Calculated properties

Crystal, Symmetry, System, Functional, Remark, Result
In2Al2N3P, Pmm2, +1.5% uniaxial strain along [100], PET-OMAD-S (machine-learned potential), -, mean atomic volume 14.9 Å3/atom
K4Ag2AsBi, "Amm2, No. 38", "+3% biaxial strain in the (001) plane, other dimensions held", TPSS, -, calculated bandgap energy 1.00 eV
HfZrO4, P-4m2, at 12 GPa, CHGNet 0.3.0 (machine-learned potential), without LO-TO splitting, maximum zone-center phonon frequency (no LO-TO splitting) 700 cm⁻¹
Bi-IV, -, +0.5% biaxial strain in the (001) plane, PBE, -, distance from bismuth to the furthest atom in its first coordination sphere 3.818 Å; out-of-plane strain normal to (001) -0.350 %
SnSb2Te4, -, "2D form, +1.6% biaxial strain in its plane", PBE, -, IP 5.05 eV
Mg2PBr, -, 2D form, LAK, doubtful, IP 4.52 eV
zabuyelite (Li2CO3), "C2/c, No. 15", -, PBE+D4, -, CBM effective mass 2.12 m_e
Sc3Ga2N5, "Immm, No. 71", on the lattice of Sc3In2N5, PBEsol, -, mean nearest-neighbour distance 2.235 Å; mean distance between the gallium site and the 6 closest atoms 2.241 Å
Ti2W2IrCu3, "I4mm, No. 107", -, r2SCAN, doubtful: it includes the strain energy of another functional's geometry, formation energy -0.03 eV per atom
Cd5S4Se, "Cm, No. 8", +1% biaxial strain in the (010) plane, PET-OMAD-S (machine-learned potential), -, mean atomic volume 25.6 Å3/atom
PbGe2SiS5, "Cm, No. 8", on the lattice of PbGe2SiSe5, PBE, -, mean nearest-neighbour distance 2.358 Å; average S-site bond length (first coordination sphere) 2.355 Å
Hf2ZrTiO8, P2, +0.8% uniaxial strain along [001], PBE, doubtful, directional harmonic mean hole mass ⟨1/mh*⟩⁻¹ 3.049 m_e